Calculated properties

Formula	System	Functional	Remark	Mean energy of the third-lowest majority-spin Nb d level in the conduction band (above the valence band edge) [eV]	Bottom of the third-lowest majority-spin Nb d level in the conduction band (above the valence band edge) [eV]	Top of the third-lowest majority-spin Nb d level in the conduction band (above the valence band edge) [eV]	Filling of the third-lowest majority-spin Nb d level in the conduction band [%]	Share on Nb of the third-lowest majority-spin Nb d level in the conduction band [%]
hexagonal ZnO (P63mc) in which Nb substitutes for 2.08% of the Zn (dopant concentration 8.8×10²⁰ cm⁻³)	periodic array of neutral dopants, at the undoped r2SCAN lattice, site symmetry m, no spin-orbit coupling	r2SCAN meta-GGA	not checked against measurements; another form is close in energy, and other methods may prefer it	4.25	3.89	4.56	0.0	49
InGaZnO4 (R3m) with Nb on 11.1% of the Ga sites (1.4×10²¹ cm⁻³)	crystal with Ga and Zn in separate layers, periodic array of neutral dopants, at the undoped r2SCAN lattice, site symmetry m, no spin-orbit coupling	TASK on r2SCAN geometries	not checked against measurements; another form is close in energy, and other methods may prefer it	4.45	4.00	4.86	0.0	60
InGaZnO4 (R3m) with Nb on 11.1% of the In sites (1.4×10²¹ cm⁻³)	crystal with Ga and Zn in separate layers, periodic array of neutral dopants, at the undoped r2SCAN lattice, site symmetry m, no spin-orbit coupling	LAK on r2SCAN geometries	not checked against measurements; another form is close in energy, and other methods may prefer it	3.36	3.34	3.39	0.0	76